Computed values

tetragonal Mn-Fe-Ni compound MnFe5Ni4 (110) surface (P4mm), 5.2 Å film by hybrid DFT (HSE06) -> largest local magnetic moment (spin contribution) 4.258 Bohr magnetons
triclinic YMnGeO5 (P-1) by DFT (r2SCAN) -> largest local magnetic moment (spin contribution) 3.365 Bohr magnetons
rhombohedral calcium titanium fluoride CaTiF6 (R-3), vanadium incorporated on the Ti sublattice, 1 in 4 by mBEEF -> largest local magnetic moment (spin contribution) 1.030 Bohr magnetons
La2Sn2O7 pyrochlore, C incorporated on the O sublattice (C_O) (next to 2 Sn), 1 in 28 by DFT-PBEsol (remark: doubtful: two programs disagree under PBEsol) -> largest local magnetic moment (spin contribution) 1.115 Bohr magnetons
monoclinic rubidium cobalt iodide Rb2CoI4 (P21/m) by DFT (LDA) -> largest local magnetic moment (spin contribution) 2.346 Bohr magnetons
trigonal titanium copper fluoride TiCu2F8 (P-3m1) by HSE12s -> largest local magnetic moment (spin contribution) 0.908 Bohr magnetons
trigonal Ru-Co-Cu compound RuCoCu (10-10) surface (P-3m1), 4.5 Å film by hybrid DFT (HSE06) -> largest local magnetic moment (spin contribution) 2.300 Bohr magnetons
TiVO3 (R3c) by DFT (r2SCAN) -> largest local magnetic moment (spin contribution) 2.129 Bohr magnetons
monoclinic ZnN2H4Te (P21), neutral vacant H site (Va_H) (site 4 of 4), 32-atom cell by DFT (LDA) (remark: doubtful: differences from other cells or methods may come from unequal k-meshes, smearings or other settings) -> largest local magnetic moment (spin contribution) 0.586 Bohr magnetons
orthorhombic rubidium iron telluride RbFe2Te3 (Cmcm) by hybrid DFT (HSE06) -> largest local magnetic moment (spin contribution) 3.231 Bohr magnetons
potassium vanadium bromide K2VBr6, (111) surface slab, about 12 Å thick (on the ordered crystal's own axes) by HSE12s -> largest local magnetic moment (spin contribution) 1.102 Bohr magnetons
triclinic LiHFeAsO5 (P-1), N incorporated on the O sublattice (N_O) (site 4 of 5), 1 in 20 by DFT-PBEsol (remark: not the ground state) -> largest local magnetic moment (spin contribution) 3.951 Bohr magnetons